GaAlBi2 (space group P3m1) by SevenNet-l3i5 (machine-learned potential) (remark: without LO-TO splitting) => highest-frequency Γ mode without LO–TO splitting 202 cm-1
zinc-blende SnC (space group F-43m, #216), (110) slab, 7.1 Å film, hydrogen-capped by GGA-PBEsol => surface energy referenced to the bulk and molecular H2 -0.221 J m-2